Calculated properties

When BaAgIn$_2$Sn (space group Imm2, #44) is calculated with DFT (r2SCAN), the V$_{zz}$ at the Ba nucleus is 2.86 ×10²¹ V/m², the Ba quadrupolar asymmetry parameter η$_Q$ is 0.03, the magnitude of e²qQ/h at the Ba site is 16.3 MHz, the highest nuclear quadrupole resonance frequency of barium is 8.16 MHz, the V$_{zz}$ at the Ag nucleus is -5.19 ×10²¹ V/m² and the Ag quadrupolar asymmetry parameter η$_Q$ is 0.53. When SrCrIn5 (space group P4/mmm) is calculated with DFT (r2SCAN), the V$_{zz}$ at the Sr nucleus is -1.40 ×10²¹ V/m², the Sr quadrupolar asymmetry parameter η$_Q$ is 0.00, the magnitude of e²qQ/h at the Sr site is 10.3 MHz, the highest nuclear quadrupole resonance frequency of strontium is 1.72 MHz, the V$_{zz}$ at the Cr nucleus is -0.77 ×10²¹ V/m² and the Cr quadrupolar asymmetry parameter η$_Q$ is 0.00. We ran DFT (r2SCAN) on SrRhPdSnSb (space group P4/nmm, #129) and found that its V$_{zz}$ at the Sr nucleus is 1.65 ×10²¹ V/m², its Sr quadrupolar asymmetry parameter η$_Q$ is 0.00, its magnitude of e²qQ/h at the Sr site is 12.2 MHz, its highest nuclear quadrupole resonance frequency of strontium is 2.03 MHz, its V$_{zz}$ at the Rh nucleus is -0.32 ×10²¹ V/m² and its Rh quadrupolar asymmetry parameter η$_Q$ is 0.00. We ran DFT (r2SCAN) on YRuCuGe$_2$ (space group I$\bar{4}$m2, #119) and found that its V$_{zz}$ at the Cu nucleus is 1.94 ×10²¹ V/m², its Cu quadrupolar asymmetry parameter η$_Q$ is 0.02, its magnitude of e²qQ/h at the Cu site is 10.3 MHz, its highest nuclear quadrupole resonance frequency of copper is 5.17 MHz, its V$_{zz}$ at the Ge nucleus is -6.84 ×10²¹ V/m² and its Ge quadrupolar asymmetry parameter η$_Q$ is 0.52. When Ba$_2$Zn$_3$Ga (space group Fmmm, #69) is calculated with DFT (r2SCAN), the V$_{zz}$ at the Ga nucleus is 1.37 ×10²¹ V/m², the Ga quadrupolar asymmetry parameter η$_Q$ is 0.85, the magnitude of e²qQ/h at the Ga site is 5.65 MHz and the highest nuclear quadrupole resonance frequency of gallium is 3.15 MHz. We ran r2SCAN+rVV10 on Ba$_4$PdBi$_8$ (space group Pmm2, #25) and found that its V$_{zz}$ at the Pd nucleus is -0.85 ×10²¹ V/m², its Pd quadrupolar asymmetry parameter η$_Q$ is 0.85, its magnitude of e²qQ/h at the Pd site is 13.6 MHz and its highest nuclear quadrupole resonance frequency of palladium is 3.69 MHz. We ran DFT (r2SCAN) on Ca5Mg (space group C2/m) and found that its V$_{zz}$ at the Mg nucleus is -0.31 ×10²¹ V/m², its Mg quadrupolar asymmetry parameter η$_Q$ is 0.14, its magnitude of e²qQ/h at the Mg site is 1.50 MHz and its highest nuclear quadrupole resonance frequency of magnesium is 0.448 MHz. When TaNbCo (space group Fmmm, #69) is calculated with DFT (r2SCAN), the V$_{zz}$ at the Ta nucleus is 10.6 ×10²¹ V/m², the Ta quadrupolar asymmetry parameter η$_Q$ is 0.24, the magnitude of e²qQ/h at the Ta site is 815 MHz, the highest nuclear quadrupole resonance frequency of tantalum is 174 MHz, the V$_{zz}$ at the Nb nucleus is 6.79 ×10²¹ V/m² and the Nb quadrupolar asymmetry parameter η$_Q$ is 0.61. We ran DFT (r2SCAN) on SrCuGe (space group I4$_1$md, #109) and found that its V$_{zz}$ at the Sr nucleus is -1.95 ×10²¹ V/m², its Sr quadrupolar asymmetry parameter η$_Q$ is 0.42, its magnitude of e²qQ/h at the Sr site is 14.4 MHz, its highest nuclear quadrupole resonance frequency of strontium is 2.36 MHz, its V$_{zz}$ at the Cu nucleus is 7.14 ×10²¹ V/m² and its Cu quadrupolar asymmetry parameter η$_Q$ is 0.22. When YThAl$_6$ (space group P$\bar{6}$m2, #187) is calculated with DFT (r2SCAN), the V$_{zz}$ at the Y nucleus is 0.99 ×10²¹ V/m², the Y quadrupolar asymmetry parameter η$_Q$ is 0.00, the V$_{zz}$ at the Th nucleus is 4.94 ×10²¹ V/m², the Th quadrupolar asymmetry parameter η$_Q$ is 0.00, the magnitude of e²qQ/h at the Th site is 371 MHz and the highest nuclear quadrupole resonance frequency of thorium is 111 MHz. We ran DFT (r2SCAN) on Cs$_2$ZrTe$_3$O$_{12}$ (space group R$\bar{3}$m, #166) and found that its V$_{zz}$ at the Cs nucleus is -1.46 ×10²¹ V/m², its Cs quadrupolar asymmetry parameter η$_Q$ is 0.00, its magnitude of e²qQ/h at the Cs site is 0.121 MHz, its highest nuclear quadrupole resonance frequency of cesium is 0.026 MHz, its V$_{zz}$ at the Zr nucleus is -6.43 ×10²¹ V/m² and its Zr quadrupolar asymmetry parameter η$_Q$ is 0.00. When CoAuSe$_2$ (space group P2$_1$/m, #11) is calculated with DFT (r2SCAN), the V$_{zz}$ at the Co nucleus is 4.22 ×10²¹ V/m², the Co quadrupolar asymmetry parameter η$_Q$ is 0.01, the magnitude of e²qQ/h at the Co site is 42.9 MHz and the highest nuclear quadrupole resonance frequency of cobalt is 9.18 MHz. We ran DFT (r2SCAN) on CaZnSbF (space group P4/nmm, #129) and found that its V$_{zz}$ at the F nucleus is -1.24 ×10²¹ V/m² and its F quadrupolar asymmetry parameter η$_Q$ is 0.00. When Sr$_4$ZnIn$_2$ (space group R$\bar{3}$m, #166) is calculated with DFT (r2SCAN), the V$_{zz}$ at the Zn nucleus is 0.57 ×10²¹ V/m², the Zn quadrupolar asymmetry parameter η$_Q$ is 0.00, the magnitude of e²qQ/h at the Zn site is 1.69 MHz, the highest nuclear quadrupole resonance frequency of zinc is 0.507 MHz, the V$_{zz}$ at the In nucleus is 0.33 ×10²¹ V/m² and the In quadrupolar asymmetry parameter η$_Q$ is 0.00. We ran DFT (r2SCAN) on Ni$_4$Pt$_3$Zn (space group Pmma, #51) and found that its V$_{zz}$ at the Zn nucleus is 2.45 ×10²¹ V/m², its Zn quadrupolar asymmetry parameter η$_Q$ is 0.01, its magnitude of e²qQ/h at the Zn site is 7.24 MHz and its highest nuclear quadrupole resonance frequency of zinc is 2.17 MHz. When CaPdUSe$_3$ (space group P2$_1$/m, #11) is calculated with DFT (r2SCAN), the V$_{zz}$ at the Ca nucleus is 1.35 ×10²¹ V/m², the Ca quadrupolar asymmetry parameter η$_Q$ is 0.45, the magnitude of e²qQ/h at the Ca site is 1.33 MHz and the highest nuclear quadrupole resonance frequency of calcium is 0.279 MHz. When BiSb$_{11}$ (space group Cm, #8) is calculated with r2SCAN+rVV10, the V$_{zz}$ at the Bi nucleus is -5.89 ×10²¹ V/m², the Bi quadrupolar asymmetry parameter η$_Q$ is 0.12, the magnitude of e²qQ/h at the Bi site is 60.1 MHz and the highest nuclear quadrupole resonance frequency of bismuth is 10.0 MHz. We ran DFT (r2SCAN) on HfZrAl$_6$ (space group I4mm, #107) and found that its V$_{zz}$ at the Hf nucleus is -6.02 ×10²¹ V/m², its Hf quadrupolar asymmetry parameter η$_Q$ is 0.00, its magnitude of e²qQ/h at the Hf site is 491 MHz, its highest nuclear quadrupole resonance frequency of hafnium is 105 MHz, its V$_{zz}$ at the Zr nucleus is -1.38 ×10²¹ V/m² and its Zr quadrupolar asymmetry parameter η$_Q$ is 0.00. When orthorhombic Rb2AgNbSe4 (space group Fddd) is calculated with r2SCAN+rVV10, the V$_{zz}$ at the Nb nucleus is -1.58 ×10²¹ V/m², the Nb quadrupolar asymmetry parameter η$_Q$ is 0.28, the magnitude of e²qQ/h at the Nb site is 12.2 MHz, the highest nuclear quadrupole resonance frequency of niobium is 2.02 MHz, the V$_{zz}$ at the Se nucleus is 9.96 ×10²¹ V/m² and the Se quadrupolar asymmetry parameter η$_Q$ is 0.47. When La$_6$Ir$_3$O (space group Cmc2$_1$, #36) is calculated with DFT (r2SCAN), the V$_{zz}$ at the O nucleus is -0.35 ×10²¹ V/m², the O quadrupolar asymmetry parameter η$_Q$ is 0.31, the magnitude of e²qQ/h at the O site is 0.219 MHz and the highest nuclear quadrupole resonance frequency of oxygen is 0.064 MHz. We ran r2SCAN+U on RbPb$_2$NpBr$_8$ (space group P2/m, #10) and found that its V$_{zz}$ at the Rb nucleus is 1.32 ×10²¹ V/m², its Rb quadrupolar asymmetry parameter η$_Q$ is 0.63, its magnitude of e²qQ/h at the Rb site is 4.26 MHz, its highest nuclear quadrupole resonance frequency of rubidium is 2.26 MHz, its V$_{zz}$ at the Pb nucleus is -8.31 ×10²¹ V/m² and its Pb quadrupolar asymmetry parameter η$_Q$ is 0.77. When ZnF$_3$ (space group R$\bar{3}$c, #167) is calculated with DFT (r2SCAN), the V$_{zz}$ at the Zn nucleus is -0.40 ×10²¹ V/m², the Zn quadrupolar asymmetry parameter η$_Q$ is 0.00, the magnitude of e²qQ/h at the Zn site is 1.18 MHz, the highest nuclear quadrupole resonance frequency of zinc is 0.353 MHz, the V$_{zz}$ at the F nucleus is 19.9 ×10²¹ V/m² and the F quadrupolar asymmetry parameter η$_Q$ is 0.32. We ran r2SCAN+U on NaMgMnCl6 (space group C2/c) and found that its V$_{zz}$ at the Na nucleus is -0.84 ×10²¹ V/m², its Na quadrupolar asymmetry parameter η$_Q$ is 0.25, its magnitude of e²qQ/h at the Na site is 2.12 MHz, its highest nuclear quadrupole resonance frequency of sodium is 1.07 MHz, its V$_{zz}$ at the Mg nucleus is 0.94 ×10²¹ V/m² and its Mg quadrupolar asymmetry parameter η$_Q$ is 0.30. We ran DFT (r2SCAN) on Y$_5$Ag$_2$Ga$_2$ (space group Cmce, #64) and found that its V$_{zz}$ at the Ag nucleus is -7.30 ×10²¹ V/m², its Ag quadrupolar asymmetry parameter η$_Q$ is 0.33, its V$_{zz}$ at the Ga nucleus is 3.02 ×10²¹ V/m², its Ga quadrupolar asymmetry parameter η$_Q$ is 0.96, its magnitude of e²qQ/h at the Ga site is 12.5 MHz and its highest nuclear quadrupole resonance frequency of gallium is 7.14 MHz. We ran DFT (r2SCAN) on Mg$_2$PtCu$_3$ (space group R$\bar{3}$m, #166) and found that its V$_{zz}$ at the Mg nucleus is 1.24 ×10²¹ V/m², its Mg quadrupolar asymmetry parameter η$_Q$ is 0.00, its magnitude of e²qQ/h at the Mg site is 5.97 MHz, its highest nuclear quadrupole resonance frequency of magnesium is 1.79 MHz, its V$_{zz}$ at the Cu nucleus is -8.19 ×10²¹ V/m² and its Cu quadrupolar asymmetry parameter η$_Q$ is 0.24. We ran DFT (r2SCAN) on monoclinic AgCuAs2O6 (space group C2/c) and found that its V$_{zz}$ at the Ag nucleus is 5.76 ×10²¹ V/m², its Ag quadrupolar asymmetry parameter η$_Q$ is 0.97, its V$_{zz}$ at the Cu nucleus is -5.80 ×10²¹ V/m², its Cu quadrupolar asymmetry parameter η$_Q$ is 0.10, its magnitude of e²qQ/h at the Cu site is 30.9 MHz and its highest nuclear quadrupole resonance frequency of copper is 15.5 MHz. We ran DFT (r2SCAN) on Hf3Co (space group Imm2) and found that its V$_{zz}$ at the Co nucleus is 5.25 ×10²¹ V/m², its Co quadrupolar asymmetry parameter η$_Q$ is 0.91, its magnitude of e²qQ/h at the Co site is 53.3 MHz and its highest nuclear quadrupole resonance frequency of cobalt is 10.4 MHz. We ran r2SCAN+U on Na$_3$MnSiO$_4$(CO$_3$) (space group P2$_1$/m, #11) and found that its V$_{zz}$ at the C nucleus is 2.95 ×10²¹ V/m² and its C quadrupolar asymmetry parameter η$_Q$ is 0.24. When Ca$_4$TeSe$_3$ (space group P2/c, #13) is calculated with r2SCAN+rVV10, the V$_{zz}$ at the Te nucleus is 1.59 ×10²¹ V/m² and the Te quadrupolar asymmetry parameter η$_Q$ is 0.74. We ran r2SCAN+U on FeInTeO6 (space group P42nm) and found that its V$_{zz}$ at the Te nucleus is -2.53 ×10²¹ V/m² and its Te quadrupolar asymmetry parameter η$_Q$ is 0.49. When CaScHfPt$_2$ (space group I$\bar{4}$m2, #119) is calculated with DFT (r2SCAN), the V$_{zz}$ at the Ca nucleus is 1.76 ×10²¹ V/m², the Ca quadrupolar asymmetry parameter η$_Q$ is 0.00, the magnitude of e²qQ/h at the Ca site is 1.74 MHz, the highest nuclear quadrupole resonance frequency of calcium is 0.373 MHz, the V$_{zz}$ at the Sc nucleus is 3.31 ×10²¹ V/m² and the Sc quadrupolar asymmetry parameter η$_Q$ is 0.00. We ran DFT (r2SCAN) on Mg3Ga6Al (space group Immm) and found that its V$_{zz}$ at the Al nucleus is -0.81 ×10²¹ V/m², its Al quadrupolar asymmetry parameter η$_Q$ is 0.43, its magnitude of e²qQ/h at the Al site is 2.86 MHz and its highest nuclear quadrupole resonance frequency of aluminum is 0.830 MHz.